First-principles data

According to r²SCAN on r²SCAN+rVV10 geometries, a surface Hf atom (bonded to 5 O and F, and to O of the adsorbate; 3.3 Å below the adsorbate-free surface's top heavy atom) beside reacted HCOOH (split into CHO2 (on Hf) and H (on O)) on amorphous HfO2 with 6.7 F per nm² (coverage 0.84 per nm²) (remark: one small patch, and a learned potential made the glass; the surface is metastable, as it has a lower form; other products may be lower) has a Q_Bader of Hf (ground state) of 2.69 e and a Bader charge on core-ionised Hf, counting the hole's positive charge of 2.83 e.